Computed values

According to ωB97X-D3(BJ), the gas-phase TiH$_3$Cl···SiH$_4$ adduct formed prior to ligand exchange to TiH$_4$ and SiH$_3$Cl (singlet state) has a Ti-Cl distance (bond that the reaction breaks) of 2.20 Å, a Ti-Cl Mayer bond order (bond that the reaction breaks) of 1.06, a Si-H distance (bond that the reaction breaks) of 1.54 Å, a Si-H Mayer bond order (bond that the reaction breaks) of 0.71, a Ti-H distance (bond that the reaction forms) of 1.99 Å and a Ti-H Mayer bond order (bond that the reaction forms) of 0.25.